Calculated properties

- amorphous Si3N4 surface terminated with 4.3 NH2 and 4.3 NH per nm², etch step (*N)2(*NH)Si(NH2) + HF(g) + H2O(g) → (*N)2SiF(NH2)···*NH2 + H2O(g) (HF adding across the Si-N back bond (to *NH), with H2O as the proton's relay), reacting Si with initial Si–N 1.71, 1.71, 1.81, 1.85 Å, 1.16 nm² supercell: r²SCAN+rVV10 (remark: one patch of a glass that a learned potential made; one site of one small amorphous model; the surface is metastable, as it has a lower form) zero-point correction to the co-adsorption energy of both molecules before reaction 0.19 eV
- α-cristobalite SiO2(101) with 4.9 Q3 silanols per nm², etch step (*NH)2(*O)SiF + HF(g) + NH3(g) → (*NH)(*O)SiF2···*NH2 + NH3(g) (HF adding across the Si-N back bond, with NH3 as the proton's relay; NH in place of two of the site's O neighbours), surface unit cell of 1.63 nm²: r²SCAN+rVV10 (remark: a proton is already shared or passed in the adsorbed state) zero-point correction to the co-adsorption energy of both molecules before reaction 0.20 eV